Simulation summary

r²SCAN predicts that one H atom captured by the Si monovacancy in TiSi2 (Fddd, No. 70) (H neighboring 1 Si and 2 Ti, vacancy creation included, reference states: H2(g) for added H, elemental silicon for removed Si) (remark: not checked against measurements) has a solution energy (without zero-point energy) of 2.24 eV and a solution energy (with zero-point energy) of 2.28 eV.